First-principles data

According to DFT-PBEsol, intermetallic Li3Pb (Fm-3m) has a lattice parameter a of 6.633 angstrom, a density ρ of 5.190 g/cm³ and an average nearest-neighbor distance ⟨d_NN⟩ of 2.872 angstrom. Experiment gives it a = 6.687 Å (β-Li3Bi type, X-ray diffraction) and a density of 5.06 g/cm³ (β-Li3Bi type, X-ray density, X-ray diffraction).